First-principles data

compound  case  method  average length of the stretching bonds [angstrom]  Cartesian interatomic force constant along the bond [eV/Å²]
α-cristobalite SiO2(101) surface with 4.9 single silanol groups per nm²  band of the C-C stretch of CH bonded to two C and Hf (the lower in wavenumber of 2 such; one mode per cell) at the reacting site before the step O-Hf(C5H5)(NMe2)(OH)* + H2O → O-Hf(C5H5)(OH)2* + HNMe2 (earlier: HfCp(NMe2)3 binds at O-H and loses NMe2 as HNMe2, then H2O replaces the grafted group's NMe2 with OH, releasing HNMe2), 1.6 nm² supercell  r²SCAN+rVV10  1.416  28.9